First-principles data

crystal & system & functional & Ge-O distance at the transition state (a bond that the reaction forms) [Å] & N-H distance at the transition state (a bond that the reaction forms) [Å] & Ge-H distance at the transition state (a bond that the reaction forms) [Å] & oxygen–hydrogen separation in the transition state for the bond that breaks [Å] & nitrogen–hydrogen separation in the transition state for the bond that breaks [Å] & TS bond distance of the Ge–Ge bond cleaved in the reaction [Å] \\
\hline
Ge(111), with one H on each top Ge atom & etch step (*Ge)3Ge(OH) + H2O(g) + NH3(g) → (*Ge)2Ge(OH)2 + *GeH + NH3(g) (H2O breaking the Ge-Ge back bond, with NH3 as the proton's relay), 1.25 nm² cell & r2SCAN+rVV10 & 1.85 & 1.02 & 1.75 & 2.11 & 1.58 & 3.07 \\